DFT results

Task: estimate the BEEF-vdW result for ordered Ta3.5Nb0.5Pt (space group Amm2).
Answer: V/N 17.8 A^3/atom

Task: estimate the TM result for La1 Pt1 Zn1 (space group P-6m2).
Answer: V/N 21.8 A^3/atom